Calculated properties

BaCaAg in I4mm; r2SCAN meta-GGA; magnetic moment per atom 0.0 μB per atom